Simulation summary

crystal & case & functional & remark & energy relative to the bulk monoclinic (P21/c) phase and free H2O at 0 K [meV per cation] \\
\hline
isolated slab with 8 metal-atom layers built from bulk P21/c ZrO2 in the (101) orientation & H2O coverage of 2 per 42 Å² on each side & PBEsol on r2SCAN+rVV10 geometries & not checked against measurements & 90.1 \\